Calculated properties

We ran transition-state theory on HSE06-D3(BJ)//r²SCAN+rVV10 on the reaction O-[C4H12NSi]* + HfCp2Me2 → O-Hf(C5H5)2Me* + [C4H12NSi]Me (HfCp2Me2 = bis(cyclopentadienyl)dimethylhafnium) at a full inhibitor layer of bis(dimethylamino)dimethylsilane (bound by SiMe2(NMe2)2 + H* → SiC4H12N* + C2H7N; 2.1 per nm²), less one molecule per cell, on amorphous SiO2 film surface with an areal OH density of 4.1/nm² (at a gas pressure of 10 Pa, in a 1.45 nm² simulation cell) (remark: not checked against measurements; a higher saddle may lie on the way; from a constrained structure, not a true saddle; one patch of a glass that a learned potential made; the reference layer relaxed to a lower form; the slab has a lower form; with estimated vibrations) and found that its log10 of the surface reaction rate constant relative to the adsorbed state, k in s⁻¹, T = 250 °C is -17.4.